α-cristobalite SiO2(101) surface with 4.9 single silanol groups per nm², Si atom (in C3H7ClSi; bonded to C and Cl, and to O of the surface) of the adsorbed product of the step O-Si(nPr)Cl2* + H → O-Si(nPr)Cl* + HCl (earlier: Si(nPr)Cl3 binds at O-H and loses Cl as HCl), adsorbed at an areal density of 0.61/nm² by r2SCAN+rVV10 (remark: the product may have lower forms) => Si–C bond length 1.87 Å, Si–Cl bond length 2.08 Å, adsorbate–surface Si–O bond length 1.64 Å, z − z(top heavy atom of the adsorbate-free surface) 1.2 Å
(-111)-oriented monoclinic ZrO2 after surface hydroxylation (4.5 × 10¹⁴ OH/cm² in bridging sites), Si atom (in C3H7Cl2Si; bonded to C and 2 Cl, and to 2 O of the surface) of reacted Si(nPr)Cl3 (split into C3H7Cl2Si (on O and Zr) and Cl (on Zr)), adsorbed at an areal density of 0.75/nm² by r2SCAN+rVV10 (remark: other products may be lower) => Si–C bond length 1.89 Å, d_min(Si–Cl) 2.20 Å, d_max(Si–Cl) 2.25 Å, minimum Si–O bond distance to the substrate 1.71 Å, longest adsorbate–surface Si–O bond 1.74 Å, z − z(top heavy atom of the adsorbate-free surface) 1.0 Å
bare anatase TiO2(101), Si atom (in C3H9Si; bonded to 3 C, and to O of the surface) of reacted SiMe3Cl (split into C3H9Si (on O) and Cl (on Ti)), coverage 0.86 per nm² by r2SCAN+rVV10 (remark: other products may be lower) => Si–C bond length 1.86 Å, adsorbate–surface Si–O bond length 1.69 Å, z − z(top heavy atom of the adsorbate-free surface) 1.7 Å
Ru(0001), with a quarter layer of O in hcp hollows (2×2), Si atom (in C3H9Si; bonded to 3 C, and to O of the surface) of reacted SiHMe3 (split into C3H9Si (on O) and H (on Ru)), coverage 0.99 per nm² by r2SCAN+rVV10 (remark: other products may be lower) => Si–C bond length 1.86 Å, adsorbate–surface Si–O bond length 1.70 Å, z − z(top heavy atom of the adsorbate-free surface) 1.9 Å
adsorbate-free (111) surface of CoSi2 with Si/Co/Si as its top three atomic layers, Si atom (in C2H6ClSi; bonded to 2 C and Cl, and to Co of the surface) of reacted SiMe2Cl2 (split into C2H6ClSi (on Co) and Cl (on Co and Si)), adsorbed at an areal density of 0.91/nm² by r2SCAN+rVV10 (remark: other products may be lower) => Si–C bond length 1.88 Å, Si–Cl bond length 2.12 Å, adsorbate–surface Si–Co bond length 2.39 Å, z − z(top heavy atom of the adsorbate-free surface) 2.0 Å
gaseous vinyltrimethylsilane (SiMe3(vinyl)), Si atom (bonded to 4 C), isolated molecule by r2SCAN+rVV10 => Si–C bond length 1.87 Å
clean (111) surface of iridium, Si atom (in CH3Cl2Si; bonded to C and 2 Cl, and to Ir of the surface) of reacted SiMeCl3 (split into CH3Cl2Si (on Ir) and Cl (on Ir)), adsorbed at an areal density of 0.98/nm² by r2SCAN+rVV10 (remark: other products may be lower) => Si–C bond length 1.86 Å, d_min(Si–Cl) 2.08 Å, d_max(Si–Cl) 2.20 Å, adsorbate–surface Si–Ir bond length 2.29 Å, z − z(top heavy atom of the adsorbate-free surface) 2.4 Å
gaseous bis(trimethylsilyl)tellurium (Te(SiMe3)2), Si atom (bonded to 3 C and Te; one of 2 alike), isolated, in vacuum by r2SCAN+rVV10 => Si–C bond length 1.87 Å, Si–Te bond length 2.52 Å
bare (110) face of NiAl, Si atom (in C2H6ClSi; bonded to 2 C and Cl, and to Ni of the surface) of reacted SiMe2Cl2 (split into C2H6ClSi (on Al and Ni) and Cl (on Al and Ni)), adsorbed at an areal density of 1.08/nm² by r2SCAN+rVV10 (remark: other products may be lower) => Si–C bond length 1.88 Å, Si–Cl bond length 2.24 Å, adsorbate–surface Si–Ni bond length 2.24 Å, z − z(top heavy atom of the adsorbate-free surface) 2.2 Å
aminated monoclinic HfO2(001), with 3.8 bridging NH2 and 3.8 bridging OH per nm², Si atom (in C3H9Si; bonded to 3 C, and to N of the surface) of reacted SiMe3Cl (split into C3H9Si (on N) and Cl (on Hf)), coverage 0.95 per nm² by r2SCAN+rVV10 (remark: the surface is metastable, as it has a lower form; other products may be lower) => Si–C bond length 1.86 Å, adsorbate–surface Si–N bond length 1.80 Å, z − z(top heavy atom of the adsorbate-free surface) 2.1 Å
gaseous trichloro(methyl)silane (SiMeCl3), Si atom (bonded to C and 3 Cl), isolated, in vacuum by r2SCAN+rVV10 => Si–C bond length 1.84 Å, Si–Cl bond length 2.04 Å
p(2×2) asymmetric-dimer reconstruction of clean Si(100), Si atom (in CH3Cl2Si; bonded to C and 2 Cl, and to Si of the surface) of reacted SiMeCl3 (split into CH3Cl2Si (on Si) and Cl (on Si)), adsorbed at an areal density of 0.85/nm² by r2SCAN+rVV10 (remark: other products may be lower) => Si–C bond length 1.85 Å, d_min(Si–Cl) 2.06 Å, d_max(Si–Cl) 2.08 Å, adsorbate–surface Si–Si bond length 2.33 Å, z − z(top heavy atom of the adsorbate-free surface) 1.8 Å